In2Al2SeS3 [Cm] | DFT (r2SCAN) (remark: doubtful: the cell and its end members may not have kept one structure) | energy of mixing from InAlS2 and InAlSe2 in the C2/m structure 6.088 meV/atom
InAlSeS [No. 8] | DFT (r2SCAN) (remark: doubtful: the cell and its end members may not have kept one structure) | energy of mixing from InAlS2 and InAlSe2 in the C2/m structure 4.222 meV/atom